Computed values

Crystal, Space group, Case, Functional, Result
V4CuCaO12, P-1, "biaxially strained by +1.5% in the (001) plane, cell otherwise fixed", DFT (LDA), largest spin moment on one atom 0.000 μB
Au7Fe, I4/mmm, -, DFT (PBEsol), formation energy 0.12 eV/atom